Calculated properties

r2SCAN meta-GGA run on Ge5 S2 Se1 Te2 [C2/m, #12] finished: Ge-site bond length averaged over the 6 nearest neighbours = 2.848 angstrom
HSE06 hybrid DFT run on Ge4 Mg2 S3 Se3 [Cm, #8] finished: Ge-site bond length averaged over the 6 nearest neighbours = 2.804 angstrom